DFT results

Calculations on an O atom (bonded to 1 In and 2 Zn at 1.87 to 2.08 Å) in low-density non-crystalline InGaZnO4 (mass density 5.53 g/cm³) (defect-free, melt-quenched sample 8) with HSE06 on r2SCAN geometries (remark: such values missed their lab check; a learned potential made the glass) yield a C_Q (e²qQ/h) of ¹⁷O of 4.59 MHz.